Computed values

## zinc blende AlN co-doped with 8.33% Zn and 8.33% Sn on the cation sites, relaxed lattice parameters and positions (zero stress), one Al$_{40}$Zn$_{4}$Sn$_{4}$N$_{48}$ SQS, no configurational averaging
HSE06 on r2SCAN+rVV10 geometries results
remark: not checked against measurements
energy above the wurtzite phase: 24.8 meV per formula unit

## cubic boron monoarsenide (No. 216), Co interstitial (Co$_\text{i}$), charge state +1, 2 unpaired electrons, free-carrier scattering neglected, defect concentration 1 × 10²⁰ cm⁻³
PBEsol (partly with r2SCAN force constants) + T-matrix and Boltzmann transport results
remark: the same calculation in r2SCAN missed its lab check on dopants that give free carriers; leaves out scattering by the defect's spin or reorientation; from a small supercell, whose images affect the defect strongly
κ$_{L}$ at 200 K: 218 W m⁻¹ K⁻¹
κ$_{L}$ at 400 K: 124 W m⁻¹ K⁻¹
κ$_{L}$ at 600 K: 95.2 W m⁻¹ K⁻¹

## m-HfO$_{2}$ in P21/c co-substituted on the anion sublattice by N (1.56%) and H (1.56%), σ = 0, Hf$_{32}$O$_{62}$NH supercell
r2SCAN+rVV10 results
remark: not checked against measurements
mean high-frequency relative permittivity: 4.63

## a free-standing (110) film of 6 cation layers cut from tetragonal (P42/nmc) Hf0.5Zr0.5O2, indexed on a 3.6 × 3.6 × 5.2 Å cell, Hf and Zr in alternate planes, with 2 NH3 taken up on each face per 26 Å² cell
r2SCAN+rVV10 results
remark: not checked against measurements; the bare film is only metastable; it may have no barrier to the lower form; sensitive to the arrangement of H; only metastable
ionization potential change ΔI compared with the bare slab (bulk valence band top to vacuum level, both faces averaged): -2.60 eV

## non-crystalline In-Ga oxide of metal composition In:Ga = 1:2, Ga atom (bonded to 5 O; 2.34 Å from the defect) at interstitial H (charge -1; as a hydroxyl; nearest metals Ga at 2.3 Å, In at 2.5 Å, In at 2.5 Å, In at 2.8 Å and Ga at 3.1 Å)
LAK on r2SCAN geometries results
remark: such values missed their lab check; a learned potential made the glass; metals trap two of the electrons, and in HSE06 such forms are almost never as stable as charge +1; includes a lasting rearrangement of the glass
⁷¹Ga quadrupole coupling C_Q (eQV_zz/h): 18.7 MHz

## bare (110) surface of RuO$_{2}$, ordered monolayer of the carboxylic acid C7H6O2 (R-COOH → RCOO* + H*, R = phenyl, H* on a surface anion), surface density 5.1 molecules per nm², 2 in each cell
BEEF-vdW on rev-vdW-DF2 geometries results
remark: this kind of calculation missed its lab check; r2SCAN+rVV10's magnetism here may be an artefact; such changes were mostly too negative; not every molecule is bonded to the surface; protons moved, so the layer isn't quite the equation's product; without spin, though the layer may be magnetic
work function difference (coated minus uncoated): -1.64 eV

## tetragonal germanium oxide, Ni atom occupying a Ge lattice site (Ni$_\text{Ge}$), charge -1, spin 1/2, about D2h symmetry, nucleus: Ni with 6 O at 1.88 to 2.00 Å, part of the defect and with the most spin
HSE06 hybrid DFT results
remark: transition-metal guests' couplings missed their lab check; the orbital term is left out, and may be large
axial nickel-61 hyperfine coupling constant b (convention A∥ = a + 2b): -76.8 MHz

## reaction SiH3N(CH3)2* → N(CH3)2* + SiH3* on Si-terminated TaSi2(10-12) precovered with 3.9 N(CH3)2 per nm², slab area 1.53 × 10⁻¹⁴ cm² per cell
rev-vdW-DF2 results
remark: this method missed its lab check on clean surfaces' barriers; the barrier may be far too high, as the path may not begin at the reactant's lowest pose; the layer rearranges into a higher form than its reference, and a lower one may exist; a lower path, on which other bonds change too, may exist
apparent activation energy relative to the gas-phase reactant: 0.77 eV

## reaction Co(tmeda)(C2H5)Cl* → Co(tmeda)(C2H4)Cl* + H* on Co(0001), tmeda: tetramethylethylenediamine
rev-vdW-DF2 results
remark: this method puts whole depositions too far uphill; a bond is so stretched that an adsorbate may be little more than its pieces
ΔE$_{r}$ (each adsorbed species calculated separately): -0.62 eV

## CHCHCHC* → CHCHCC* + H* step on a η2-CuAl(001) slab with Al/Cu termination, Miller indices referred to axes b < c < a
rev-vdW-DF2 results
TS C···H distance (bond cleavage): 1.75 Å
rigid-slab imaginary frequency at the first-order saddle point, given as a positive number: 840 cm^-1
net atomic Bader charges summed over the adsorbate in the transition state: -3.12 e
ΔZPE‡ (forward): -0.20 eV

## Ti$_{2}$AlN (No. 194), bound F–vacancy pair, with the vacancy on the N site,, F coordinated by 6 Ti, vacancy formation energy included, F referenced to F$_{2}$ gas and removed N to elemental N
PBEsol on rescaled r2SCAN geometries results
remark: not checked against measurements
solution energy without ZPE correction: 1.61 eV
impurity solution energy after r2SCAN zero-point correction: 1.64 eV

## α-cristobalite SiO2(101) with 4.9 single silanols per nm², reaction O-Ta(NMe2)4* + H2O + H2O → O-Ta(NMe2)3(OH)* + HNMe2 + H2O (co-reactant's ligand exchange; following O-H* + Ta(NMe2)5 → O-Ta(NMe2)4* + HNMe2; the grafted Ta is bonded to one O of the surface), 1.63 nm² cell
transition-state theory on RPBE//r2SCAN+rVV10 results
remark: r2SCAN+rVV10 missed its lab check on barriers; a barrierless path may exist
lg(k/s⁻¹) for passage over the barrier from the adsorbed state at 100 °C: 0.9
lg(k/s⁻¹) for passage over the barrier from the adsorbed state at 200 °C: 3.0
lg(k/s⁻¹) for passage over the barrier from the adsorbed state at 300 °C: 4.4
lg(k/s⁻¹) for passage over the barrier from the adsorbed state at 400 °C: 5.3

## amorphous Si$_{3}$N$_{4}$ bearing fluorine and NH in a rearranged geometry, one impact of a neutral 50 eV Ar atom, incidence at 30° to the normal, projectile path 1.59 Å from H 1.0 Å under the surface top and 1.66 Å from N 1.8 Å under the surface top, 0 K slab
RPBE molecular dynamics results
remark: not checked against measurements; one trajectory, not a mean; a learned potential made the glass
max. Ar depth relative to the highest host atom (positive below, negative above): 3.16 Å
greatest recoil energy of any of the slab's atoms: 13.91 eV

## Si dangling bond back-bonded to three Si atoms near the Si$_{2}$N$_{2}$O/Si(001) interface, 1.0 Å into the Si from interface 2, total charge 0, reaction: Si• + H2 → Si-H + H
r2SCAN+rVV10 results
remark: one path at one site in one model; an end point may not be fully relaxed; the same calculation in HSE06 missed its lab check
ΔE(∞), reactants and products each at infinite separation: 1.33 eV

## reactant complex of the gas-phase oxidative addition Ir(Me-amd)(CO) + CH3CH2I → Ir(Me-amd)(C2H5)I(CO), singlet; Me-amd: N,N'-dimethylacetamidinate
PW6B95-D3(BJ)//ωB97X-D3(BJ) results
remark: not checked against measurements
enthalpy minus the summed enthalpies of the isolated reactants, all at 298 K: -134.8 kJ/mol

## one Se atom on free-standing monolayer h-BN with a four-atom hole (one N and its three neighbours) whose 6 rim atoms each carry one H, at the transition state for passing through
r2SCAN+rVV10 results
distance from the midplane of the sheet: 0.13 Å
net Bader charge of selenium: -0.24 e
m_Se within the PAW augmentation sphere: 0.00 μB
minimum Se(guest)–N(sheet) distance: 1.99 Å
maximum atomic displacement in the sheet: 0.99 Å
substrate deformation energy: 1.67 eV

## hydroxylated monoclinic HfO2(-111), with 2.3 terminal OH and 2.3 bridging OH per nm², band of the C-H stretch of CH3 bonded to Al and Hf (the lower in wavenumber of 2 such; one mode per cell) at the reacting site after the step O-H* + AlMe3 → O-AlMe2* + CH4, 1.3 nm² cell
r2SCAN+rVV10 results
remark: not checked against measurements; the product may have lower forms
IR intensity per cell from the dynamic dipole normal to the surface: 9.2 km/mol

## migration of Ti along a Σ3 [1$\bar{1}$0](111) symmetric tilt grain boundary in fcc-Ir
r2SCAN meta-GGA results
remark: this method missed its lab check
substitutional titanium energy relative to the most stable titanium state there: 0.00 eV
energy of the Ti_Ir–v_Ir pair above the most favourable Ti configuration there: 1.18 eV

## perovskite-type KNbO$_{3}$, 0% biaxially strained (111) film, Cm structure
G0W0@PBEsol on r2SCAN+rVV10 geometries results
remark: not checked against measurements; functionals give different space groups
computed bandgap: 3.83 eV

## gaseous SbOF2, name: difluorooxoantimony
binary-encounter-Bethe (BEB) theory on G0W0 levels//ωB97X-D3(BJ) results
remark: not checked against measurements
electron collisional ionisation rate coefficient in a Maxwellian plasma with kT_e = 2 eV: 5.2e-17 m³/s
electron collisional ionisation rate coefficient in a Maxwellian plasma with kT_e = 3 eV: 6.4e-16 m³/s
electron collisional ionisation rate coefficient in a Maxwellian plasma with kT_e = 5 eV: 5.8e-15 m³/s
electron collisional ionisation rate coefficient in a Maxwellian plasma with kT_e = 10 eV: 3.8e-14 m³/s

## non-crystalline In-Zn oxide of metal composition In:Zn = 1:1, O atom (bonded to 2 In and 1 Zn; 2.57 Å from the defect) at interstitial H (charge -1; as H on metal; nearest metals Zn at 1.6 Å, In at 1.9 Å, Zn at 2.2 Å, In at 3.2 Å and In at 3.2 Å)
LAK on r2SCAN geometries results
remark: such values missed their lab check; a learned potential made the glass; usually not the lowest form at this charge
nuclear quadrupole coupling constant C_Q of ¹⁷O: 4.88 MHz

## elemental silicon, defect pair of a S substitutional and a S substitutional (S$_\text{Si}$–S$_\text{Si}$), charge +1, spin 1/2, about D3d symmetry, nucleus: Si with 1 S at 2.30 Å and 3 Si at 2.33 to 2.36 Å, with the most spin, mean of 6 alike
PBEsol on HSE06 geometries results
remark: probably depends on the cell's size; sensitive to the k-mesh
Voronoi atomic spin population ρ: 0.043 electrons

## rutile SnO2 (P42/mnm), In on Sn's site next to N on O's site, charge +3, spin 1/2, about C1 symmetry, nucleus: Sn with 6 O at 2.01 to 2.16 Å, 3.18 Å from the atom with the most spin
PBEsol on HSE06 geometries results
Voronoi atomic spin population ρ: 0.001 electrons

## amorphous GeSe, reaction Ge-Ge + NH3 → Ge-NH2 + H-Ge of one molecule with one Ge-Ge bond, at one 2.47 Å bond picked as typical, with the attacked Ge bonded to 2 Se and 2 Ge, and the leaving Ge to 2 Se and 2 Ge at angles of 91°, 102° and 151° to the bond, with the molecule beside it, before it reacts
r2SCAN+rVV10 results
remark: a learned potential made the glass
Bader charge on the attacked Ge atom: 0.69 e
AIM charge on the departing germanium atom: 0.53 e
Bader charge on the N atom of the molecule: -1.29 e
Bader charge q(H) of the transferred atom: 0.44 e

## amorphous In-Ga-Zn oxide (In:Ga:Zn = 10:1:1), O atom (bonded to 2 In and 1 Ga at 1.93 to 2.13 Å), defect-free, quenched sample 5
LAK on r2SCAN geometries results
remark: such values missed their lab check; a learned potential made the glass
nuclear quadrupole coupling constant C_Q of ¹⁷O: -3.97 MHz

## cubic scandium(III) oxide, Ta atom occupying a Sc lattice site (Ta$_\text{Sc}$), Wyckoff position 24d, coordinated by 6 O at an average distance of 2.12 Å
HSE06 hybrid DFT results
r$_{min}$(Ta–O), charge state q = +2: 1.97 Å
magnitude of the Ta displacement from its lattice site for defect charge +2: 0.02 Å
r$_{min}$(Ta–O), charge state q = +1: 1.99 Å
magnitude of the Ta displacement from its lattice site for defect charge +1: 0.03 Å
r$_{min}$(Ta–O), charge state q = 0: 1.99 Å
magnitude of the Ta displacement from its lattice site for defect charge 0: 0.31 Å

## SiH$_{2}$Cl$_{2}$ over Pt(111) partly covered by a (2×2) O adlayer of one-quarter monolayer in fcc threefold hollows, adsorbed without dissociation, 0.94/nm²
r2SCAN+rVV10 results
remark: at best metastable, as a reacted form is lower in r2SCAN+rVV10
shortest H(adsorbate)-Pt(surface) bond length: 1.80 Å
largest change in Si–H bond distance upon adsorption: 0.071 Å
largest change in Si–Cl bond distance upon adsorption: -0.015 Å

## Ti_W in freestanding 1L WS$_{2}$ (2H phase, biaxial strain ε = +2%)
r2SCAN+rVV10+SOC results
remark: such values missed their lab check
acceptor level (-/0) above E$_{v}$: 0.63 eV
acceptor level (-/0) below E$_{c}$: 0.80 eV
CTL (0/-1) w.r.t. vacuum: -5.16 eV
double acceptor level (2-/-) above E$_{v}$: 1.66 eV
double acceptor level (2-/-) below E$_{c}$: -0.23 eV
CTL (-1/-2) w.r.t. vacuum: -4.13 eV

## the aqueous oxidation of the Si-Si bond of Si(SiH3)3-SiH3 (a cluster model of silicon) by H2SO5, 3 further explicit waters, etchant at 1 mol/L, its parts already together, one-step oxidation
PBE0-D3(BJ)/SMD//B3LYP-D4 results
remark: this method missed its lab check
G(reactant complex) − G(separated reactants) at 25 °C: 35.4 kJ/mol
ΔG‡ relative to separated reactants for 2 Si-O bonds forming, Si-Si bond breaking, O-O bond breaking and 2 H transfers, 25 °C: 119.2 kJ/mol
relative Gibbs energy of the post-reaction complex (25 °C, separated reactants as zero): -425.2 kJ/mol

## cubic boron nitride, defect pair of a Si atom occupying a B lattice site and a missing B atom (Si$_\text{B}$–V$_\text{B}$), energetically preferred configuration in each charge state
HSE06 hybrid DFT results
remark: not checked against measurements
lowest eigenvalue of the elastic dipole tensor in charge state 0 (positive for lattice expansion): 16.1 eV
second-largest principal component of the elastic dipole tensor for charge state 0 (positive if the defect expands the lattice): 17.2 eV
largest principal value of the elastic dipole tensor in charge state 0 (positive for lattice expansion): 24.7 eV

## Ti atom inserted into amorphous HfAl$_{2}$O$_{5}$, net charge +4, Fermi energy at midgap, cell average over ground-state sites
r2SCAN meta-GGA results
remark: not checked against measurements; a learned potential made the glass; the glass settled further in some cells
solution energy relative to bulk Ti: -3.04 eV
solution energy relative to a free Ti atom: -7.69 eV

## nitrogen vacancy with an added sulfur atom near the interface of SiO$_{2}$ deposited on the polar faces of GaN, depth 1.3 Å in the GaN, Ga-polar (0001) face against SiO$_{2}$, interface 1
r2SCAN meta-GGA results
remark: one site in one model; the defect moves or rebonds away from this site; includes a wider rearrangement of the stack; not checked against measurements
energy released on binding a free S atom, with the defect in charge state 0 both before and after: 4.83 eV
energy released on binding a free S atom, with the defect in charge state -1 both before and after: 4.69 eV
E$_{b}$ vs. free S atom (E$_{F}$ = E$_{c}$ of GaN, > 0 if bound): 4.89 eV